First-principles data

- Mn2SiS4 olivine: r²SCAN highest magnetic moment on any atom 4.34 μB, spontaneous magnetization 0.00 T, energy gain of the FM state over the most stable alternative spin configuration -64 meV per magnetic atom
- BiV5O10 (P1): r2SCAN+U highest magnetic moment on any atom 1.40 μB, spontaneous magnetization 0.45 T, energy gain of the FM state over the most stable alternative spin configuration 4 meV per magnetic atom
- NbCo2Ni (R-3m): r²SCAN (remark: the magnetic order is undecided) highest magnetic moment on any atom 0.74 μB, spontaneous magnetization 0.23 T, Fermi-level spin polarization magnitude 59 %, energy gain of the FM state over the most stable alternative spin configuration 2 meV per magnetic atom
- Ba3CrO5 (I4/mcm): r²SCAN highest magnetic moment on any atom 1.46 μB, spontaneous magnetization 0.00 T, energy gain of the FM state over the most stable alternative spin configuration -2 meV per magnetic atom
- popovite (Cu5O2(AsO4)2): r²SCAN highest magnetic moment on any atom 0.65 μB, spontaneous magnetization 0.00 T, energy gain of the FM state over the most stable alternative spin configuration -13 meV per magnetic atom
- HfNi5 (F-43m): r²SCAN highest magnetic moment on any atom 0.66 μB, spontaneous magnetization 0.24 T, Fermi-level spin polarization magnitude 59 %, energy gain of the FM state over the most stable alternative spin configuration 57.1 meV per magnetic atom
- Ba2Ir3O8 (C2/m): r²SCAN highest magnetic moment on any atom 0.29 μB, spontaneous magnetization 0.00 T
- BaVOF4 (Fdd2): r2SCAN+U (remark: the magnetic order is undecided) highest magnetic moment on any atom 0.73 μB, spontaneous magnetization 0.12 T, energy gain of the FM state over the most stable alternative spin configuration 0.0 meV per magnetic atom
- CuVAs2S6 (P1): r2SCAN+rVV10 highest magnetic moment on any atom 1.66 μB, spontaneous magnetization 0.00 T, energy gain of the FM state over the most stable alternative spin configuration -6 meV per magnetic atom
- MnTl3 (P4_2/mnm): r²SCAN highest magnetic moment on any atom 4.05 μB, spontaneous magnetization 0.00 T, Fermi-level spin polarization magnitude 0.00 %, energy gain of the FM state over the most stable alternative spin configuration -74.6 meV per magnetic atom
- V4Zn5 (I4/mmm): r²SCAN highest magnetic moment on any atom 0.83 μB, spontaneous magnetization 0.00 T, Fermi-level spin polarization magnitude 0.00 %, energy gain of the FM state over the most stable alternative spin configuration -5 meV per magnetic atom
- MgNi2O3 (I4/mmm): r²SCAN highest magnetic moment on any atom 1.57 μB, spontaneous magnetization 0.00 T, energy gain of the FM state over the most stable alternative spin configuration -151 meV per magnetic atom
- Na2MnSn3O8 (R3m): HSE highest magnetic moment on any atom 4.10 μB, spontaneous magnetization 0.00 T, energy gain of the FM state over the most stable alternative spin configuration -1 meV per magnetic atom
- V3N2 (Pmn21): r²SCAN highest magnetic moment on any atom 0.55 μB, spontaneous magnetization 0.00 T, Fermi-level spin polarization magnitude 0.00 %
- V3Cr2 (I4/mmm): r²SCAN highest magnetic moment on any atom 1.31 μB, spontaneous magnetization 0.17 T, Fermi-level spin polarization magnitude 46 %
- K3Mn2F7 (I4/mmm): r2SCAN+U highest magnetic moment on any atom 4.22 μB, spontaneous magnetization 0.00 T, energy gain of the FM state over the most stable alternative spin configuration -28 meV per magnetic atom